* rhombohedral BaTiO3, Ru on the Ti site: r²SCAN with HSE06 band edges (remark: less sure for a partly filled d or f shell; a charge may not be stable; the host's gap is unsure) trap level Et − Ev (0/-1) 2.50 eV, trap depth Ec − Et (0/-1) 1.46 eV, trap level Et − Ev (-1/-2) 2.67 eV, trap depth Ec − Et (-1/-2) 1.29 eV
* near-interfacial V_Si center in a HfSiO4-on-Si(001) stack, on the Si side, 8.6 Å from interface 1 (HfSiO4 on the top (001) face of Si), site with 4 Si nearest neighbors: DFT-HSE06 (remark: one site in one model; this method missed its lab check) charge transition level above the Si VBM for +1 → 0, at the fixed geometry of the initial charge state 0.39 eV, reorganization energy in the final charge state, q = +1 → 0 0.28 eV, total mass-weighted displacement, +1/0 6.2 amu^½ Å
* aqueous-phase Si–N bond scission by F⁻/NH4⁺ in the SiN_x model cluster Si(NHSiH3)F2-NHSiH3, microsolvated by 3 additional H2O, c(preassociated etchant) = 1 mol/L, associative path: LC-ωPBE-D3(BJ)/SMD//B3LYP-D4 (remark: this method missed its lab check) ΔG(separated reactants → reactant complex) at 25 °C 23.3 kJ mol⁻¹, G(TS1) − G(separated reactants) for Si–F formation at 25 °C 31.2 kJ mol⁻¹, ΔG(INT1, adduct) at 25 °C relative to separated reactants -5.7 kJ mol⁻¹, Gibbs free energy of the second transition state (H transfer) relative to the separated reactants at 25 °C 23.8 kJ mol⁻¹, ΔG(IM2) relative to isolated reactants (adduct, T = 25 °C) 15.0 kJ mol⁻¹, Gibbs energy ΔG of transition state 3 (silicon–oxygen bond formation) at 25 °C with respect to the reactants at infinite separation 47.5 kJ mol⁻¹
* C-type Y2O3, O self-interstitial paired with Hf on the Y site, charge -2, C1 symmetry, local vibrational mode: the 3rd highest of 3, mostly of atoms other than the defect's O: DFT-r2SCAN (remark: its lab check passed, but had no case like this; may lie within the host's longitudinal optical band) harmonic ¹⁶O → ¹⁸O isotope shift for the defect O atom -0.8 cm-1
* In-Zn-O in the amorphous phase (In:Zn at. ratio 5:1), O atom (bonded to 3 In; 3.07 Å from the defect) at an O vacancy holding one H (charge -1; as H on metal; the missing O was bonded to 4 In; nearest metals In at 2.0 Å, In at 2.2 Å, In at 2.3 Å, In at 2.4 Å and Zn at 3.3 Å): DFT-r2SCAN (remark: not checked against measurements; a learned potential made the glass; it may ionize in a larger cell; metals trap two of the electrons, and in HSE06 such forms are almost never as stable as charge +1; without the cell's charged background, about 0.2 eV higher per unit of positive charge; with the core hole its sign may differ) ΔEB(O 1s, initial state) with respect to the pristine-film O average -0.08 eV, defect-induced initial-state shift in the O 1s binding energy of the same atom -0.05 eV
* bixbyite In2O3 (Ia-3), C on O's site next to W on In's site, in its lowest form at each charge: DFT-HSE06 (remark: an unsure charge correction; not checked against measurements) relaxation volume in charge state +3 with the Fermi level at the valence band maximum 4.3 Å3, defect relaxation volume in charge state +3 at EF = E_CBM 22.1 Å3
* reaction Ru(tmm)(CO)3* → Ru(tmm)(CO)2* + CO* on Ru(10-15) precovered with 11.8 H per nm², 1.69 nm² cell, tmm: trimethylenemethane: rev-vdW-DF2 Ru-O bond length in the transition state (breaking bond) 2.49 Å, magnitude of the TS imaginary frequency with the slab atoms held fixed 82 cm-1, net charge on the adsorbate at the saddle point (Bader partitioning) -1.03 e, zero-point energy correction to the forward activation energy -0.01 eV
* In-Ga-O in the amorphous phase (In:Ga at. ratio 3:1), O atom (neighbours Ga at 1.91 Å (which has 4 O), In at 2.25 Å (5 O), In at 2.26 Å (5 O), In at 2.53 Å (6 O); 3.18 Å from the defect) at an O vacancy (charge +2; the missing O was bonded to 2 In and 2 Ga; nearest metals Ga at 2.3 Å, In at 2.3 Å, Ga at 2.4 Å, In at 2.6 Å and Ga at 3.4 Å), broadening of 1 eV, energy axis shifted so the ZnO peak matches experiment: r²SCAN with a full core hole (remark: not checked against measurements; a learned potential made the glass; includes a lasting rearrangement of the glass) σ_peak (O K-edge absorption, 1st of 2 peaks) 1.33 Mb, cross section at the 2nd of 2 maxima in the O K-edge NEXAFS 0.71 Mb
* Co/Si-terminated CoSi(100) precovered with 1.9 (EtCp) per nm², with CH3 adsorbed, periodic surface cell of 1.56 square nanometres: rev-vdW-DF2 (remark: this method missed its lab check on clean surfaces) ΔE_ads (negative for stable adsorption) -2.23 eV
* BaTiO3–CaTiO3 perovskite superlattice with (111) orientation, repeating sequence of 1 then 1 cation planes, unstressed cell: r²SCAN+rVV10 (remark: not checked against measurements) energy with respect to 0.5 BaTiO3 + 0.5 CaTiO3 in their perovskite phases 233.5 meV per formula unit
* gaseous La(NCO)3, name: tris(isocyanato)lanthanum: binary-encounter-Bethe (BEB) theory on G0W0 levels//ωB97X-D3(BJ) (remark: not checked against measurements) total ionisation cross section σ_ion for 12 eV electrons 0.558 Å², total ionisation cross section σ_ion for 15 eV electrons 2.06 Å², total ionisation cross section σ_ion for 20 eV electrons 5.83 Å², total ionisation cross section σ_ion for 30 eV electrons 11.5 Å², total ionisation cross section σ_ion for 50 eV electrons 17.1 Å², total ionisation cross section σ_ion for 70 eV electrons 18.9 Å²
* melt-quenched amorphous InGaZnO4 (quench rate 3 K/ps), O atom (bonded to 2 In, 1 Ga and 1 Zn; 2.74 Å from the defect) at interstitial H (charge -1; as H on metal; nearest metals Ga at 1.8 Å, In at 1.9 Å, Ga at 2.6 Å, In at 2.8 Å and Zn at 3.5 Å): DFT-r2SCAN (remark: such values missed their lab check; a learned potential made the glass; usually not the lowest form at this charge; includes a lasting rearrangement of the glass) electric quadrupole coupling constant C_Q of the O-17 nucleus -2.54 MHz, asymmetry parameter η of the electric field gradient tensor 0.80
* Cu substituting for Mo at the tetragonal MoSi2(110)/N-terminated TiN(111) coincidence interface, solute coverage 1 atom per 0.71 nm², 4:9 coincidence cell, 0.1° rotation, TiN strained 0.9% and 0.6%: DFT-r2SCAN (remark: not checked against measurements; an idealized interface, with no sites tried inside the TiN; the solute relaxes over 1 Å off that site) energy of the solute at its most stable segregation site minus that on a substitutional site in bulk MoSi2 -2.83 eV
* OH-terminated α-Al2O3(0001) with 15.3 bridging OH nm⁻², band of the C-O stretch of CO bonded to Ru (the higher in wavenumber of 2 such; one mode per cell) at the reacting site after the step Ru(chd)(CO)3 → Ru(chd)(CO)2* + CO (chd = 1,3-cyclohexadiene), slab model with a cell area of 1.4 nm²: r²SCAN+rVV10 (remark: the product may have lower forms) mean length of the bonds involved in the stretch 1.158 Å, Cartesian force constant of the bonded pair projected onto the bond axis 94.4 eV/Å²
* second transition state in the aqueous cleavage of the Si-H bond of SiH3-H by HF2⁻ with NH4⁺, 3 further explicit waters, etchant at 1 mol/L, its parts already together, associative path; at this point: Si-H breaks and H transfer: B3LYP-D4/C-PCM Si–H distance to the leaving group 1.780 Å, magnitude of the unstable-mode frequency 580 cm-1
* I-substituted H/4H-SiC(0001) (one H atop each outermost Si, 9.2 H per nm² replaced), removal of one surface atom as SiI4(g), in-plane supercell area: 0.98 nm2: r²SCAN+rVV10 (remark: not checked against measurements; a rebuilt layer, which a real surface needn't reach; an upper bound; on the hexagonally stacked one of this polytype's two terraces) ΔE_removal at the most favorable site found, with any ligands drawn from the surface 0.98 eV
* P replacing Si at the coincidence interface between Si-terminated CoSi2(111) and Si-terminated 3C-SiC(111), solute coverage 1 atom per 1.10 nm², 9:13 coincidence cell, 13.9° rotation, SiC strained 1.5% and 1.5%: RPBE (remark: the same calculation in r2SCAN missed its lab check; an idealized interface, with no sites tried inside the SiC; includes a transfer of charge that parted faces wouldn't have) Rice-Wang change in work of separation per solute atom, solute on the SiC fracture surface (negative if embrittling) -0.34 eV
* α-BeO, Se on the O site: DFT-r2SCAN (remark: may be far off, from a poor partition) Bader charge of the Se atom in charge state -2 -1.60 e
* surface reaction Si(CH3)3(OC(CH3)(CHC(CH3)(O)))(ads) → Si(CH3)2(OC(CH3)(CHC(CH3)(O)))(ads) + CH3(ads) on Cu(111): optB88-vdW//rev-vdW-DF2 (remark: the same calculation in rev-vdW-DF2 missed its lab check) Ea from the adsorbed reactant 1.84 eV, transition-state energy referenced to the vapour-phase reactant 0.59 eV
* amorphous In-Ga oxide (In:Ga = 1:2), O atom (of a hydroxyl; neighbours Ga at 1.90 Å (which has 4 O), Ga at 1.94 Å (4 O); H at 0.979 Å; 0.98 Å from the defect) at interstitial H (charge +1; as a hydroxyl; nearest metals Ga at 2.4 Å, Ga at 2.4 Å, Ga at 3.0 Å, Ga at 3.1 Å and In at 3.4 Å): DFT-r2SCAN (remark: not checked against measurements; a learned potential made the glass; without the cell's charged background, about 0.2 eV higher per unit of positive charge; with the core hole its sign may differ) ΔEB(O 1s, initial state) with respect to the pristine-film O average 1.65 eV, defect-induced initial-state shift in the O 1s binding energy of the same atom 2.47 eV
* MeCp-precovered Ir(111) (1.9 ligands/nm²) with adsorbed CH3OH, periodic surface cell of 1.61 square nanometres: RPBE//rev-vdW-DF2 (remark: the same calculation in rev-vdW-DF2 missed its lab check on clean surfaces; the clean surface's cell may differ in width; it binds differently on the clean surface) change in E_ads with respect to the pristine surface (positive = less strongly bound) 0.02 eV
* gas-phase reaction Rh(iPr-amd)3 → Rh(iPr-amd)2 + iPr-amd, iPr-amd: N,N'-diisopropylacetamidinato: a collision-limit estimate on r²SCAN-D4//PBE0-D3(BJ) (remark: not checked against measurements) common logarithm of an upper bound on the high-pressure-limit rate constant in s⁻¹ at 300 °C 0.4
* B1 MgO, Ga on the Mg site paired with Ga on the Mg site, charge -1, spin 1/2, about C2h symmetry, nucleus: O with 4 Mg at 1.90 to 2.12 Å and 1 Ga at 2.13 Å, 2.13 Å from the atom with the most spin, mean of 2 alike: DFT-HSE06 (remark: this charge is never the stable one) p-orbital spin population in the atom's PAW sphere 0.032 electrons
* H loss from SiH3Cl* to give SiH2Cl* and H* on the Si-terminated (10-12) facet of TaSi2 already carrying 11.8 Si adatoms per nm², periodic surface cell of 1.53 square nanometres: rev-vdW-DF2 (remark: this method missed its lab check on clean surfaces' barriers) Ea from the adsorbed reactant 0.54 eV, activation energy of the reverse reaction from the separately adsorbed products 1.60 eV, transition-state energy referenced to the vapour-phase reactant 0.11 eV
* zinc-blende GaP (F-43m), Te on P's site next to a vacancy of P, charge +1, spin 1/2, about C1 symmetry, nucleus: P with 4 Ga at 2.35 to 2.38 Å, 2.38 Å from the atom with the most spin: PBEsol on HSE06 geometries (remark: this charge is never the stable one; the isotropic part lacks core polarization; in a test radical the isotropic part was over 25% off the all-electron value) ³¹P Fermi contact hyperfine constant 76.7 MHz, dipolar ³¹P hyperfine coupling T (A∥ = A_iso + 2T) 13.5 MHz
* GaN(0001) with H2O on one quarter of the topmost Ga atoms and OH on all the others, band of the O-H stretch of weakly hydrogen-bonded OH bonded to Ga (the higher in wavenumber of 2 such; one mode per cell), slab model with a cell area of 1.0 nm²: DFT-PBEsol (remark: the slab has an unscreened polarization field; another conformer than in r2SCAN+rVV10) ν̃_harm 3660 cm-1
* a shorted capacitor of polar (Pca21) Hf0.5Zr0.5O2 (111) between Rh(111) electrodes, 6 cation planes thick, ordered alloy, fcc Rh strained to fit the film, abrupt single-domain model, polarization counted from cubic fluorite, with 1/2 O added for each outermost cation at its top interface: r²SCAN+rVV10 (remark: not checked against measurements) Δ[(φn,top + φn,bottom)/2] between polarization states (up − down) 0.08 eV, energy of the up-polarized state relative to the down-polarized state -0.52 J/m², top-electrode bias that makes the up and down polarization states degenerate, to first order 0.76 V
* Hf1 O4 Zr1 (Cmmm), As on the O site, 4g site, 1 × Hf + 2 × Zr at avg. 2.10 Å: DFT-r2SCAN nearest-neighbor As-O distance (charge state +7) 1.72 Å, As dopant offset from the lattice site at q = +7 1.89 Å
* monoclinic HfO2 (P21/c), La on the Hf site paired with C on the O site, most stable geometry for each charge state: DFT-r2SCAN (remark: the supercell may bias an open shell's anisotropy; not checked against measurements) P_min (q = 0), lowest principal value of the elastic dipole tensor Pij (P > 0 for expansion) 16.2 eV, middle principal value of the elastic dipole tensor Pij at q = 0 (positive = expands the crystal) 23.5 eV, P1 in the 0 charge state (elastic dipole principal values ordered P1 ≥ P2 ≥ P3, positive for dilatation of the crystal) 32.0 eV
* hexagonal B2 Ti1 (P6/mmm), migration of the Pt interstitial: RPBE on r²SCAN geometries (remark: not checked against measurements; may not be converged with the cell's size) solution energy at the highest saddle point, relative to bulk Pt 11.58 eV
* wurtzite AlN, Sc on the Al site paired with B on the Al site, charge -1, spin 1/2, about C1 symmetry, nucleus: Al with 4 N at 1.88 to 1.90 Å, 5.31 Å from the atom with the most spin: r²SCAN on HSE06 geometries (remark: the isotropic part lacks core polarization) a_iso(²⁷Al) 55.5 MHz, ²⁷Al dipolar hyperfine coupling b (A∥ = a_iso + 2b) 2.09 MHz
* amorphous phase of In-Ga-Zn-O with 10:1:1 cation stoichiometry, O atom (bonded to 4 In; 3.17 Å from the defect) at an O vacancy holding one H (charge +1; as H on metal; the missing O was bonded to 3 In and 1 Zn; nearest metals In at 2.2 Å, In at 2.3 Å, Zn at 2.7 Å, In at 2.7 Å and Zn at 3.6 Å): DFT-r2SCAN (remark: not checked against measurements; a learned potential made the glass; without the cell's charged background, about 0.2 eV higher per unit of positive charge; with the core hole its sign may differ) ΔEB(O 1s, initial state) with respect to the pristine-film O average 0.20 eV, defect-induced initial-state shift in the O 1s binding energy of the same atom -0.06 eV